Simulation summary

The (011̄5) facet of BiLuNa₂Te₄ (#166) was studied in r2SCAN+rVV10, where its surface energy σ equals 0.46 J/m².
Within r2SCAN+rVV10, KSc4Zr4Nb2C9F2 (R-3m) is found to have a calculated density of 5.37 g/cc, a formation energy with respect to competing phases of 34 meV/atom, a cohesive energy (E_coh) of 7.00 eV atom⁻¹ and a Fermi-level density of states of 0.12 per eV per atom.
AlPd₃ (#139) was studied in r²SCAN, where its B0 equals 181 GPa.
CaSn (#63) was studied in r²SCAN, where its calculated density equals 4.35 g/cc, its formation energy with respect to competing phases equals -44 meV/atom, its cohesive energy (E_coh) equals 3.42 eV atom⁻¹ and its Fermi-level density of states equals 0.41 per eV per atom.